DFT results

With r²SCAN+rVV10 with HSE06 band edges, we obtain for a KPrS2(0001) [R-3m]/LuVO4(100) [I4_1/amd] heterostructure (remark: 4f levels left out) a ΔE_v (KPrS2 relative to LuVO4) of 3.58 eV and a ΔE_c (KPrS2 relative to LuVO4) of 2.23 eV.
With r²SCAN with HSE06 band edges, we obtain for a TaB contact on ZnS(110) (remark: this method failed its lab check) a Schottky barrier height for electrons of 1.09 eV and a Schottky barrier height for holes of 2.26 eV.
Calculations on the HfN(100) [Fm-3m]/ThSe(100) [Fm-3m] interface with r²SCAN+rVV10 yield a work of separation (WoS) of 1.20 J/m2, a minimum distance across the interface d_min of 2.79 angstrom and a contact potential difference Φ(HfN) − Φ(ThSe) of -0.56 eV.
With r²SCAN+rVV10 with HSE06 band edges, we obtain for P63/mmc BN(0001) on P63mc GaN(0001)A a ΔE_v (BN relative to GaN) of 2.20 eV and a ΔE_c (BN relative to GaN) of 4.51 eV.
With r²SCAN+rVV10 with HSE06 band edges, we obtain for a HgCdO2(11-1) [C2/m]/La2O3(0001) [P-3m1] heterostructure a ΔE_v (HgCdO2 relative to La2O3) of 0.16 eV and a ΔE_c (HgCdO2 relative to La2O3) of -3.27 eV.
With r²SCAN+rVV10, we obtain for the CuAlSe2(110) [I-42d]/NdScO3(100) [Pnma] interface a work of separation (WoS) of 1.46 J/m2, a minimum distance across the interface d_min of 1.76 angstrom and an interfacial dipole of 1.41 eV.
With r²SCAN+rVV10 with HSE06 band edges, we obtain for the Ir3Si4(100) [Pnma]/MgO(100) [Fm-3m] contact (remark: this method failed a lab check: a barrier's change between two metals on one substrate) a Schottky barrier height for electrons of 2.22 eV and a Schottky barrier height for holes of 4.48 eV.
With r²SCAN with HSE06 band edges, we obtain for crystalline IrMo on amorphous Al2O3 with 4.5 O/nm² between them (remark: a learned potential made the glass; doubtful) a Schottky barrier height for holes of 3.257 eV.
With r²SCAN+rVV10, we obtain for Sn-terminated orthorhombic perovskite-structured CaSnO3(010) covered by Ru(0001) an interfacial separation of 1.76 angstrom.
Calculations on TiO2-terminated cubic perovskite-structured SrTiO3(001) covered by Pt3Sn(111) with r²SCAN+rVV10 yield an interfacial separation of 2.54 angstrom.
With r2SCAN, we obtain for an AuPb2 contact on AlGaSb2(001) an interfacial energy γ of 0.33 J/m2.
Calculations on the La(0001) [P6_3/mmc]/Sc2O2S(0001) [P6_3/mmc] contact with r²SCAN+rVV10 with HSE06 band edges (remark: this method failed a lab check: a barrier's change between two metals on one substrate) yield a Schottky barrier height for electrons of 0.39 eV and a Schottky barrier height for holes of 2.86 eV.
Calculations on a ZrC contact on Si(110) with r²SCAN with HSE06 band edges (remark: this method failed its lab check) yield a Schottky barrier height for electrons of 0.52 eV and a Schottky barrier height for holes of 0.60 eV.
Calculations on an InP0.5625As0.4375/Al0.625In0.375As heterostructure on InP(001) with HSE06 with spin–orbit coupling yield a ΔE_c (Al0.625In0.375As relative to InP0.5625As0.4375) of 0.607 eV, a ΔE_v (InP0.5625As0.4375 relative to Al0.625In0.375As) of 0.107 eV, a theoretical bandgap of InP0.5625As0.4375 of 0.896 eV and a theoretical bandgap of Al0.625In0.375As of 1.611 eV.
With r2SCAN, we obtain for crystalline W3Cd/a-Al2O3 (remark: a learned potential made the glass) a Φ_m of the separated electrode of 4.637 eV and an unrelaxed work of adhesion of 2.094 J/m2.
Calculations on the ZrGe(001) [Pnma]/YCuS2(101) [Pnma] contact with r²SCAN+rVV10 with HSE06 band edges (remark: this method failed a lab check: a barrier's change between two metals on one substrate) yield a Schottky barrier height for electrons of 0.84 eV and a Schottky barrier height for holes of 1.81 eV.
Calculations on a NiSi2 contact on Si(001), with Mo segregation with r²SCAN with HSE06 band edges (remark: this method failed its lab check) yield a Schottky barrier height for electrons of 0.34 eV and a Schottky barrier height for holes of 0.78 eV.
Calculations on a MgGeO3(110) [C2/c]/Al2O3(100) [C2/m] heterostructure with r²SCAN+rVV10 with HSE06 band edges yield a ΔE_v (MgGeO3 relative to Al2O3) of -0.23 eV and a ΔE_c (MgGeO3 relative to Al2O3) of -2.29 eV.
With r2SCAN, we obtain for Er3Si5(0001)/Si(111) interface with interstitial H (areal density 0.65 × 10¹⁴ cm⁻²) (remark: an idealized interface; this method failed its lab check) an energy of segregation from the silicon interior to the interface of -2.56 eV, an impurity segregation energy (interface minus bulk Er3Si5) of -0.63 eV and an electron Schottky barrier height shift, doped minus undoped of 0.00 eV.
Calculations on the a-Dy0.6Al0.4O1.5/InP heterojunction with dielectric-dependent PBE0 (remark: a learned potential made the glass; this method failed its lab check; 4f levels left out) yield a theoretical band gap of the dielectric of 6.259 eV.
Calculations on AgZn on Ge(001) with r²SCAN with HSE06 band edges (remark: this method failed its lab check) yield a Schottky barrier height for electrons of 0.63 eV and a Schottky barrier height for holes of 0.02 eV.
Calculations on the AgGaS2(103) [I-42d]/CuAlSe2(103) [I-42d] interface, lattice match 2 with r²SCAN+rVV10 yield an interfacial separation energy per unit area of 1.67 J/m2, a closest atomic contact across the interface of 2.27 angstrom and an interfacial dipole of 0.49 eV.
With r²SCAN+rVV10, we obtain for the BiInO3(100) [Pna2_1]/KZnF3(110) [Pm-3m] interface a work of separation (WoS) of 1.69 J/m2, a minimum distance across the interface d_min of 1.97 angstrom and an interfacial dipole of -0.46 eV.
Calculations on an InSe(0001) [R3m]/GeS(001) [Pnma] heterostructure with r²SCAN+rVV10 with HSE06 band edges yield a ΔE_v (InSe relative to GeS) of -0.62 eV and a ΔE_c (InSe relative to GeS) of -1.19 eV.
With r²SCAN+rVV10, we obtain for P6/mmm AlB2(10-12) on Fdd2 Sr3As4(010) (remark: this method failed a lab check: work of separation) a work of separation (WoS) of 1.11 J/m2.
With r²SCAN+rVV10 with HSE06 band edges, we obtain for an In2Si2O7(110) [C2/m]/CaO2(001) [I4/mmm] heterostructure a ΔE_v (In2Si2O7 relative to CaO2) of -1.45 eV and a ΔE_c (In2Si2O7 relative to CaO2) of -1.78 eV.
Calculations on amorphous Ti0.8Tb0.2O1.16N0.5 on GaN with dielectric-dependent PBE0 (remark: a learned potential made the glass; 4f levels left out) yield a theoretical band gap of the dielectric of 3.206 eV.
Calculations on Cu on CdS(000-1) with r2SCAN yield an interfacial energy γ of 0.84 J/m2.
With r²SCAN+rVV10 with HSE06 band edges, we obtain for the Au(100)/ML phosphorene junction (remark: this method failed a lab check: a barrier's change between two contacts, against spectra) a Schottky barrier height for electrons of 0.44 eV and a Schottky barrier height for holes of 1.077 eV.
Calculations on NbPb/a-HfO2 with r2SCAN (remark: a learned potential made the glass) yield a Φ_m of the separated electrode of 4.075 eV and an unrelaxed work of adhesion of 0.356 J/m2.
With r2SCAN, we obtain for Mo3Re on amorphous HfO2 (remark: a learned potential made the glass; this method failed a lab check: effective work function on HfO₂) an effective gate work function φ_m,eff of 3.801 eV.
With r²SCAN+rVV10 with HSE06 band edges, we obtain for the HoMg(110) [Pm-3m]/AlN(11-20) [P6_3mc] contact (remark: this method failed a lab check: a barrier's change between two metals on one substrate; 4f levels left out) a Schottky barrier height for electrons of 2.32 eV and a Schottky barrier height for holes of 3.32 eV.